Calculations on trigonal Al₂B₂N₂AsP (P3m1, no. 156) (1 + 1 superlattice) with PBEsol yield a volume of 11.9 Å³ per atom.
Calculations on rhombohedral Ta₂CuLiO₆ (R3̄, no. 148) (2 + 2 superlattice) with PBEsol yield a K_0 of 192 GPa.
With PBEsol, we obtain for rhombohedral YLaAl₂O₆ (R32, no. 155) (1 + 1 superlattice) a density of 5.980 g/cm3, a mean nearest-neighbour distance of 1.985 Å, an a-axis lattice constant of 5.315 Å, a c of 12.87 Å, an average bond length from La to its 12 closest atoms of 2.661 Å and an average bond length from Y to its 12 closest atoms of 2.654 Å.
With PBE, we obtain for orthorhombic Pt₂GeSi (Pmn2₁, no. 31) a density of 12.64 g/cm3, a mean nearest-neighbour distance of 2.482 Å, an a-axis lattice constant of 3.653 Å, a unit-cell edge length b of 5.806 Å, a c of 6.078 Å and an average bond length from Pt to its 10 closest atoms of 2.739 Å.
With LDA, we obtain for monoclinic SnGe₃S₂TeSe (Pm, no. 6) (2 + 2 superlattice) a volume of 22.4 Å³ per atom.
With LDA, we obtain for tetragonal Pb₄GeCSn₂ (P4̄m2, no. 115) (2 + 2 superlattice) (remark: doubtful: it relaxed to a cell whose proportions differ from the given one's by over 8%) a volume of 28.7 Å³ per atom.
Calculations on orthorhombic SnTiSi₂Ge₄ (P222₁, no. 17) (2 + 2 superlattice) with PBE yield a density of 4.346 g/cm3, a mean nearest-neighbour distance of 2.477 Å, an a-axis lattice constant of 6.152 Å, a unit-cell edge length b of 11.24 Å, a c of 5.674 Å and an average bond length from Sn to its 4 closest atoms of 2.695 Å.
With r²SCAN, we obtain for orthorhombic Ti₂CdZnC₂Se₂ (Pmm2, no. 25) (1 + 1 superlattice) a density of states within about 0.4 eV of the Fermi energy of 0.106 states/eV per atom.
Calculations on triclinic Mo₂NbTaAs₄ (P1̄, no. 2) (2 + 2 superlattice) with PET-MAD-S 1.6 (machine-learned potential) yield a K_0 of 140 GPa.
Calculations on PbMgSe2 (P63mc) with r²SCAN yield a volume of 32.0 Å³ per atom.
With PBEsol, we obtain for Li2Mg2BiAs (P21/m) (4 + 4 superlattice) a density of states within about 0.4 eV of the Fermi energy of 0.132 states/eV per atom.
With PBE, we obtain for orthorhombic Sn₂Pb₂S₂TeSe (Pmm2, no. 25) (2 + 2 superlattice) a formation energy of -0.41 eV per atom.